With BLYP, we obtain for MnCoF6 in R-3, No. 148 (remark: not the ground state) a net magnetic moment μ of 0.75 Bohr magnetons per atom.
With WC, we obtain for Mn2Mo2Cr3Ru in Pmmm, No. 47 (P = 9 GPa) (remark: doubtful) a net magnetic moment μ of 0.37 Bohr magnetons per atom.
Calculations on Rb3NiO2 in P4_2/mnm, No. 136 with r²SCAN-L yield a net magnetic moment μ of 0.17 Bohr magnetons per atom.
Calculations on NbCoNiAl in F-43m (-1.5% biaxial strain in the (001) plane) with DFT-LDA yield a net magnetic moment μ of 0.00 Bohr magnetons per atom.
Calculations on MnFePt4Ga2 in P4/mmm, No. 123 with HSE yield a net magnetic moment μ of 1.00 Bohr magnetons per atom.
Calculations on CaCoSn in P4/nmm, No. 129 with r²SCAN yield a net magnetic moment μ of 0.44 Bohr magnetons per atom.
Calculations on Hf2Re3Fe in R-3m, No. 166 with r²SCAN yield a net magnetic moment μ of 0.50 Bohr magnetons per atom.
Calculations on LaMnC2 in P4_1, No. 76 with BLYP yield a net magnetic moment μ of 0.53 Bohr magnetons per atom.
Calculations on CoIrAgCu in Pmm2, No. 25 with DFT-LDA yield a net magnetic moment μ of 0.45 Bohr magnetons per atom.
With AM05, we obtain for WMnPd4 in P4/mmm (remark: not the ground state) a net magnetic moment μ of 0.74 Bohr magnetons per atom.
With r²SCAN+SOC, we obtain for Rb2LiHoF6 in Fm-3m a net magnetic moment μ of 0.40 Bohr magnetons per atom.
Calculations on MgLa3Ce3Sn in P-4m2 (+3% biaxial strain in the (110) plane) with GGA-PBEsol yield a net magnetic moment μ of 0.36 Bohr magnetons per atom.
With r²SCAN, we obtain for PuAsTe in P4/nmm, No. 129 a net magnetic moment μ of 1.58 Bohr magnetons per atom.
Calculations on Pb4MnSe2Te3 in I4mm, No. 107 (+1.2% equibiaxial strain in (001)) with GGA-PBEsol (remark: not the ground state) yield a net magnetic moment μ of 0.50 Bohr magnetons per atom.
Calculations on MnCd2Bi3S6 in C2/m, No. 12 with GGA-PBEsol (remark: not the ground state) yield a net magnetic moment μ of 0.24 Bohr magnetons per atom.
With DFT-LDA, we obtain for Ta2CrGe3C6 in P3m1 a net magnetic moment μ of 0.15 Bohr magnetons per atom.
With GGA-PBEsol, we obtain for Cd3MnS3Se in Amm2, No. 38 (biaxially strained by +2% in the (001) plane, cell otherwise fixed) a net magnetic moment μ of 0.62 Bohr magnetons per atom.
Calculations on D019 Ni3In (-2.4% [0001] uniaxial strain, lateral dimensions fixed) with HSEsol yield a net magnetic moment μ of 0.39 Bohr magnetons per atom.
Calculations on C4H12CuN2O4 in P2_1/c, No. 14 (P = 1 GPa) with optB86b-vdW+U yield a net magnetic moment μ of 0.04 Bohr magnetons per atom.
Calculations on MnFe2Pt2Pd5 in P4mm, No. 99 with DFT-LDA yield a net magnetic moment μ of 1.16 Bohr magnetons per atom.
Calculations on NaCrHfTe4 in Cm, No. 8 (↑↓↑↓ spin stacking of (001) planes) with GGA-PBEsol yield a net magnetic moment μ of 0.00 Bohr magnetons per atom.
With r²SCAN, we obtain for Cu2MnSiS3Se in Cm, No. 8 (P = 2.5 GPa) a net magnetic moment μ of 0.62 Bohr magnetons per atom.
Calculations on UNi4In in F-43m, No. 216 (+1.5% strain applied along the [110] axis) with HSE yield a net magnetic moment μ of 0.58 Bohr magnetons per atom.
Calculations on RbMnBi in P4/nmm with r²SCAN+rVV10 yield a net magnetic moment μ of 0.00 Bohr magnetons per atom.
Calculations on NpSn3 in Pm-3m, No. 221 (+1.5% equibiaxial strain in (001)) with r²SCAN yield a net magnetic moment μ of 0.00 Bohr magnetons per atom.
With MS-B86bl, we obtain for TiCoNi in I4mm (at 7.5 GPa) a net magnetic moment μ of 0.34 Bohr magnetons per atom.
Calculations on Tl2MoBr5I in I4mm, No. 107 with AM05 yield a net magnetic moment μ of 0.22 Bohr magnetons per atom.
Calculations on CsEuTe2 in P63/mmc with r²SCAN yield a net magnetic moment μ of 1.50 Bohr magnetons per atom.
With rev-vdW-DF2, we obtain for Sn3VS2Se6 in P3m1, No. 156 a net magnetic moment μ of 0.10 Bohr magnetons per atom.
With GGA-PBEsol, we obtain for TaCrPt6 in P-6m2, No. 187 (remark: doubtful: two programs disagree under PBEsol) a net magnetic moment μ of 0.37 Bohr magnetons per atom.
With PBEsol+SOC, we obtain for FeCo2Ni in P4/mmm, No. 123 a net magnetic moment μ of 1.60 Bohr magnetons per atom.
With HSE, we obtain for CrWPt6 in P-6m2 a net magnetic moment μ of 0.51 Bohr magnetons per atom.